the transition state of the gas-phase silylation Al(N(CH3)2)3 + Si2H6 → Al(N(CH3)2)2(SiH3) + SiH3N(CH3)2, singlet path; ωB97X-D3(BJ); imaginary frequency magnitude 154 cm^-1; length of the additional Al-Si bond between the two reactants 2.74 Å; Mayer bond index of the additional Al–Si bond joining the two reactants 0.23; Hirshfeld fragment charge (first reactant) 0.09 e